Calculated properties

the Nb adatom on Al/Nb-terminated D022 Al3Nb(112) (ideal cut) was studied in r²SCAN + transition-state theory with r²SCAN vibrations (remark: this method missed its lab check on pure metals' adatoms; its lowest form is Nb on Al's site plus Al adatom; a lower path may exist; uses lower magnetic states in which it wasn't relaxed), where its log10 D of the defect itself, not weighted by its concentration, in cm²/s at 300 °C across [11-1] equals -15.7, its log10 of the surface mass-transport diffusivity δD (cm³/s) at 100 °C across [11-1], stoichiometric crystal equals -60.4, its log10 of the surface mass-transport diffusivity δD (cm³/s) at 300 °C across [11-1], stoichiometric crystal equals -42.7 and its log10 of the surface mass-transport diffusivity δD (cm³/s) at 400 °C across [11-1], stoichiometric crystal equals -37.8.

Within r²SCAN ΔSCF, Cu_i in monoclinic hafnium dioxide (charge +1, atom: O with 1 Cu at 1.91 Å and 3 Hf at 2.11 to 2.20 Å, 1.9 Å from the defect) (remark: such values missed their lab check) is found to have an O 1s XPS chemical shift vs. the equivalent site in the defect-free crystal of 0.81 eV, an O 1s core-level binding energy shift relative to the average over O sites in the perfect crystal of 0.57 eV, an O 1s BE shift due to initial-state effects, relative to the same lattice site in the pristine bulk of 0.93 eV and a ΔEB(O 1s) due to final-state effects (vs. the same site in the pristine host) of -0.12 eV.

Within DFT-r2SCAN, Bi on Cu's site at the coherent twin boundary on (111) in copper (Cu) (Fm-3m) (remark: not checked against measurements) is found to have a ΔE_seg (site adjacent to the fault plane, nearest position, negative = segregation favored) of -0.073 eV.

loss of one H atom from adsorbed CNH2 to the surface, forming CNH* and H*, on Si-terminated TiSi2 (C54) (111) was studied in optB88-vdW//rev-vdW-DF2 (remark: not checked against measurements; the surface itself rearranges), where its surface reaction energy ΔE, each adsorbate in its own cell equals 0.00 eV.

Within ωB97M-V//ωB97X-D3(BJ), gaseous Nb(NMe2) (name: (dimethylamido)niobium) is found to have a Nb(5s) character of the attached electron's orbital at the anion's equilibrium geometry of 86 %, a proportion of the added electron's orbital lying outside the occupied shells of the free atoms at the optimized anion geometry of 9 % and a r.m.s. radius of the attached electron's orbital in the geometry-optimised anion of 2.9 Å.

Within r²SCAN+rVV10, the reaction BCl3(g) + H* → BCl2* + HCl(g) (exchange with a surface group; the two bonds swap partners) at a surface Ge atom on Ge(110) surface covered with adsorbed hydrogen (lateral cell area of 1.36 nm²) is found to have a ZPE correction to the activation barrier, relative to the adsorbed state of -0.07 eV, a zero-point energy correction to the transition-state energy relative to the separated reactants of -0.06 eV, a ΔZPE_ads before reaction of 0.01 eV and a ZPE contribution to the overall reaction energy, with reactants and products both at infinite separation of -0.04 eV.

Within ωB97X-D3(BJ), gaseous Co(CO)(NO)(NCMe) (name: (acetonitrile)(carbonyl)(nitrosyl)cobalt) is found to have a Hirshfeld charge of the cobalt atom of 0.09 e, a Hirshfeld fragment charge of CO of -0.07 e, a Hirshfeld charge on the nitrosyl ligand of -0.25 e and a Hirshfeld charge on the acetonitrile ligand of 0.23 e.

Within optB88-vdW//r²SCAN+rVV10, the reaction [C4H9S]* + MoO2Br2 → Br* + [C4H9S]MoO2Br at a full inhibitor layer of butanethiol (bound by BuSH → C4H9S* + ½ H2; 5.6 per nm²) on clean TiN(100) (slab cell with a surface area of 1.78 nm²) (remark: not checked against measurements; from a constrained structure, not a true saddle; the reference layer relaxed to a lower form; the top may be a constrained point on the way into the layer) is found to have an apparent barrier (transition state vs. separated reactants) of 1.46 eV.